DFT results

DFT-PBEsol run on diffusion of P along the Ru(0001)–TiN(111) coincidence boundary, TiN being Ti-terminated, domain-matched at 16:13 surface unit cells, 13.9° twist, TiN carrying strains of 0.3% and 0.3% (remark: the same calculation in r2SCAN missed its lab check; an idealized interface) finished: energy barrier for migration along [2-1-10] of the pair formed by P on a Ru site and a Ru vacancy = 2.37 eV, energy barrier for migration along [01-10] of the pair formed by P on a Ru site and a Ru vacancy = 2.37 eV, E_m of the P interstitial/interstitialcy along [2-1-10] = 1.53 eV, E_m of the P interstitial/interstitialcy along [01-10] = 1.53 eV